compound	case	functional	remark	reactant adsorption energy (negative if bound) [eV]	ΔE_rxn with reactants and products at infinite separation [eV]	ΔE (separated reactants → adsorbed products) [eV]	E_des of the gaseous product [eV]
(101) surface of α-cristobalite SiO2 with a single-silanol density of 4.9 nm⁻²	etch step (*O)3Si(CH3) + H(g) → (*O)3Si(CH2•) + H2(g) (H• taking H), simulation cell of 1.63 nm²	RPBE//r2SCAN+rVV10	not checked against measurements	0.05	-0.10	-0.08	-0.02